rVV10 predicts that monoclinic Hg₂AtBr₃ (space group No. 8) has a formation energy of -0.6 eV per atom.
HSE predicts that orthorhombic ScZr₄Cd (space group No. 65) (remark: doubtful: it relaxed to a cell whose proportions differ from the given one's by over 8%) has a formation energy of -0.1 eV per atom.
GGA-PBEsol gives monoclinic La₂AlIn₃Te₆ (space group No. 8) a formation energy of -0.7 eV per atom.
AM05 predicts that Ag5Li (space group Pmmm) (remark: doubtful: it includes the strain energy of another functional's geometry) has a formation energy of -0.1 eV per atom.